Simulation summary

## Zn2InAl3O8 (space group Cm)
MACE-MPA-0 (machine-learned potential) results
bulk modulus: 177 GPa

## SrCa6Si (space group P4/mmm)
SevenNet-0 (machine-learned potential) results
bulk modulus: 17 GPa

## NbVN2 (space group P-62m)
PBEsol results
bulk modulus: 343 GPa

## Nb2CTi (space group R-3m)
SevenNet-0 (machine-learned potential) results
bulk modulus: 172 GPa

## LiPSe2 (space group Cc)
PET-OMAD-S (machine-learned potential) results
bulk modulus: 23 GPa

## PtNiAgCu5 (space group Pmm2)
EAM (force field) results
bulk modulus: 114 GPa

## ordered SnS1.75Se0.25 (space group P3m1)
PET-MAD-S 1.6+D3(BJ) (machine-learned potential) results
bulk modulus: 40 GPa

## LiAgIn2S4 (space group I-4)
PBEsol results
bulk modulus: 49 GPa

## fcc Cu
PBEsol results
remark: doubtful
bulk modulus: 176 GPa
experiment: bulk modulus = 140 GPa (293 K, soft)

## BaCaNb2O6 (space group P4/mmm)
SevenNet-l3i5 (machine-learned potential) results
bulk modulus: 168 GPa

## In2SbBr (space group Cm)
PBE+D3(BJ) results
bulk modulus: 16 GPa

## Ba2EuSi6 (space group P-3m1)
PET-OMat-S (machine-learned potential) results
bulk modulus: 53 GPa

## In2GeSiO7 (space group Cm)
MACE-MPA-0 (machine-learned potential) results
bulk modulus: 129 GPa

## TiSiO4 (space group P-421m)
rigid-ion Morse (force field) results
bulk modulus: 259 GPa

## Cs2PbGeI6 (space group Fm-3m)
PET-OMat-S+D3(BJ) (machine-learned potential) results
bulk modulus: 20 GPa

## NbTe4 (space group P4/mcc)
PBE results
bulk modulus: 33 GPa

## Pd3Ni5Si8 (space group Pm)
MACE-MPA-0 (machine-learned potential) results
bulk modulus: 157 GPa

## GeSSe (space group P3m1)
PBE+D3(BJ) results
bulk modulus: 40 GPa

## BaCaPd4Bi4 (space group I4/mmm)
PET-OMAD-S (machine-learned potential) results
bulk modulus: 59 GPa

## ordered HfS1.75Te0.25 (space group R3m)
MACE-MPA-0 (machine-learned potential) results
bulk modulus: 38 GPa

## Fe2CoNi (space group P3m1)
EAM (force field) results
bulk modulus: 138 GPa

## hcp Ni (space group P63/mmc)
MACE-MPA-0 (machine-learned potential) results
bulk modulus: 204 GPa
experiment: Ni (phase not stated): bulk modulus = 187.2 GPa (80 K)

## GaAl5N3As3 (space group P3m1)
PBEsol results
bulk modulus: 103 GPa

## CdNiTe2 (space group R-3m)
PET-OMat-S (machine-learned potential) results
bulk modulus: 56 GPa